Au$_2$FeVF$_7$ (Imma) | r²SCAN | computed band gap on the k-point mesh, which may exceed the true gap (0 if below 0.1 eV) 0.00 eV
ordered In$_{0.5}$Al$_{0.5}$As$_{0.25}$Sb$_{0.75}$ (Imm2), at a pressure of 1 GPa | PBEsol | mean density of states in a window of roughly ±0.2 eV centred on E$_F$ 0.497 states/eV per atom